r2SCAN on HSE06 geometries predicts that the F_O-Ga_Zr complex in monoclinic zirconium oxide [P2_1/c] (charge +1, spin 1/2, on the O site with 3 Zr at a mean 2.09 Å, about C1 symmetry, nucleus: Zr with 7 O at 2.03 to 2.30 Å, 2.3 Å from the atom with the most spin) (remark: a lower, rearranged state exists; the isotropic part is numerically unsure by about 3 MHz; the isotropic part lacks core polarization; in a test radical the isotropic part was over 25% off the all-electron value) has an a_iso(⁹¹Zr) of 7.56 MHz.
r2SCAN on HSE06 geometries predicts that the point defect Mn_Hf in HfZrO4 (hafnium zirconate) [Pc] (polar orthorhombic phase, Hf and Zr in alternate (001) planes, charge +1, spin 2, about C1 symmetry, nucleus: Zr with 7 O at 2.02 to 2.33 Å, 3.28 Å from the atom with the most spin) (remark: hardly checked against measurements for such a metal; a state with opposed spins is lower; the ground state is unsure; the isotropic part is numerically unsure by about 3 MHz; the isotropic part lacks core polarization; in a test radical the isotropic part was over 25% off the all-electron value) has an a_iso(⁹¹Zr) of -3.35 MHz.